Computed values

compound & symmetry & case & theory & remark & result \\
\hline
A15 V3Ge & Pm-3n & - & optPBE-vdW & - & D(E) averaged from about 0.4 eV below to about 0.4 eV above EF 1.305 states/eV per atom \\
HfCrAl4 & Pmma & Hf-site Sc (Sc_Hf), Sc doping level: 12.5% & BLYP & - & D(E) averaged from about 0.4 eV below to about 0.4 eV above EF 0.575 states/eV per atom; degree of spin polarisation around EF -7.92 %; total spin moment per cell 8.804 μ_B; largest on-site spin moment 1.278 μ_B \\
Fe2Si3 & P-3m1 & Fe-site Al (Al_Fe), substitution level 1/18 & r2SCAN+rVV10 & - & D(E) averaged from about 0.4 eV below to about 0.4 eV above EF 0.499 states/eV per atom \\
Ca2RuCuZn6 & C2/m & - & PBEsol & - & D(E) averaged from about 0.4 eV below to about 0.4 eV above EF 0.455 states/eV per atom \\
Cu3PSe4 & P-43m & - & PBEsol & - & D(E) averaged from about 0.4 eV below to about 0.4 eV above EF 0.390 states/eV per atom \\
TiHfCN & Pmm2 & - & HSE06 & - & D(E) averaged from about 0.4 eV below to about 0.4 eV above EF 0.211 states/eV per atom \\
Rb2VCl5Br & I4mm & vanadium-site Cr (Cr_V), substitution level 1/4 & HSE06 & - & D(E) averaged from about 0.4 eV below to about 0.4 eV above EF 0.039 states/eV per atom; degree of spin polarisation around EF 3.39 %; total spin moment per cell 5 μ_B; largest on-site spin moment 2.897 μ_B \\
Magnéli phase Ti5O9 & - & Ti-site In (In_Ti) (site 1 of 6), substitution level 1/10 & PBEsol & - & D(E) averaged from about 0.4 eV below to about 0.4 eV above EF 0.479 states/eV per atom; degree of spin polarisation around EF 33.24 %; total spin moment per cell 2.75 μ_B; largest on-site spin moment 0.327 μ_B \\
Ti3WGe4Si4 & P2 & Ti-site Ta (Ta_Ti) (next to 6 Ge, 4 Si, 2 Ti and 2 W), substitution level 1/6 & r2SCAN & - & D(E) averaged from about 0.4 eV below to about 0.4 eV above EF 0.374 states/eV per atom \\
HfWTi2O8 & Cmmm & neutral Hf antisite on the Ti site (Hf_Ti), cell size N_atoms = 24 & LAK & - & D(E) averaged from about 0.4 eV below to about 0.4 eV above EF 0.491 states/eV per atom \\
Y5Co2Cu & Fmmm & neutral B interstitial, 32-atom cell & HSE06 & - & D(E) averaged from about 0.4 eV below to about 0.4 eV above EF 0.701 states/eV per atom \\
MnNi3 & I4/mmm & neutral Mn antisite on the Ni site (Mn_Ni) (site 2 of 2), cell size N_atoms = 32 & MS1 & not the ground state; doubtful: the run may have ended in a false, metastable or unconverged electronic or spin state & D(E) averaged from about 0.4 eV below to about 0.4 eV above EF 0.741 states/eV per atom; degree of spin polarisation around EF -28.27 %; total spin moment per cell 47.44 μ_B \\
Sc6Cu5Zn & Cmmm & - & SG4 & - & D(E) averaged from about 0.4 eV below to about 0.4 eV above EF 0.839 states/eV per atom \\
CuO & P42/mmc & - & WC & - & D(E) averaged from about 0.4 eV below to about 0.4 eV above EF 0.574 states/eV per atom \\
HfTiMo2N2 & Pm & neutral Hf self-interstitial (Hf_i), cell size N_atoms = 24 & SG4 & doubtful: the average over energy may be far from the value at the Fermi level itself, and can even change the other way & D(E) averaged from about 0.4 eV below to about 0.4 eV above EF 0.505 states/eV per atom \\
LaCuIrGe2 & I-4m2 & Co substituting for Ir, 1 in 5 & HSE03 & - & D(E) averaged from about 0.4 eV below to about 0.4 eV above EF 0.457 states/eV per atom; degree of spin polarisation around EF -0.13 %; total spin moment per cell 2.011 μ_B; largest on-site spin moment 1.977 μ_B \\
HfTi2NbN4 & P4mm & neutral Ti vacancy (V_Ti) (site 1 of 2), cell size N_atoms = 32 & HSE06 & - & D(E) averaged from about 0.4 eV below to about 0.4 eV above EF 0.291 states/eV per atom \\
ZrNi4In & F-43m & Ni-site Co (Co_Ni), substitution level 1/16 & SOGGA & - & D(E) averaged from about 0.4 eV below to about 0.4 eV above EF 0.853 states/eV per atom \\
TaIrAl & P-62m & neutral Ta antisite on the Al site (Ta_Al), cell size N_atoms = 27 & PBEsol & - & D(E) averaged from about 0.4 eV below to about 0.4 eV above EF 0.496 states/eV per atom \\
NiSe2 & I41/amd & - & PBEsol & - & D(E) averaged from about 0.4 eV below to about 0.4 eV above EF 0.518 states/eV per atom \\
Au7Ag5 & C2/m & Zn substituting for Ag (next to 5 Ag and 7 Au), 1 in 15 & LDA & - & D(E) averaged from about 0.4 eV below to about 0.4 eV above EF 0.273 states/eV per atom \\
Y3Pd12Ag & P4/mmm & - & r2SCAN & - & D(E) averaged from about 0.4 eV below to about 0.4 eV above EF 0.615 states/eV per atom \\
ScRu2Ge2 & I4/mmm & - & optB88-vdW & - & D(E) averaged from about 0.4 eV below to about 0.4 eV above EF 0.563 states/eV per atom \\
Ir2NiCu2Al5 & Amm2 & - & HSE06 & - & D(E) averaged from about 0.4 eV below to about 0.4 eV above EF 0.209 states/eV per atom \\
Ta2W2S3Se5 & P3m1 & - & HSE06 & - & D(E) averaged from about 0.4 eV below to about 0.4 eV above EF 0.281 states/eV per atom \\
Ba5Ca & Amm2 & - & r2SCAN & - & D(E) averaged from about 0.4 eV below to about 0.4 eV above EF 1.631 states/eV per atom \\
Y3Pt2Au3 & P31m & Y-site Gd (Gd_Y), substitution level 1/9 & HSE06 & - & D(E) averaged from about 0.4 eV below to about 0.4 eV above EF 0.468 states/eV per atom; degree of spin polarisation around EF 2.01 %; total spin moment per cell 7.308 μ_B; largest on-site spin moment 7.094 μ_B \\
Ga6AlAsSb6 & R3m & neutral Sb antisite on the Ga site (Sb_Ga) (site 2 of 6), cell size N_atoms = 42 & PBEsol & - & D(E) averaged from about 0.4 eV below to about 0.4 eV above EF 0.122 states/eV per atom \\
Si6C & R3m & C-site Ge (Ge_C) (site 1 of 2), substitution level 1/8 & HISS & - & D(E) averaged from about 0.4 eV below to about 0.4 eV above EF 0.028 states/eV per atom \\
PuPb2 & I41/amd & - & PBEsol & - & D(E) averaged from about 0.4 eV below to about 0.4 eV above EF 2.347 states/eV per atom; degree of spin polarisation around EF 76.49 %; largest on-site spin moment 5.211 μ_B \\
In3PSb2 & P-3m1 & neutral In interstitial, 24-atom cell & r2SCAN+SOC & - & D(E) averaged from about 0.4 eV below to about 0.4 eV above EF 0.392 states/eV per atom \\
CaPdZn2Ge & C2 & Zn-site Al (Al_Zn) (5-fold site), substitution level 1/10 & PBEsol & - & D(E) averaged from about 0.4 eV below to about 0.4 eV above EF 0.466 states/eV per atom \\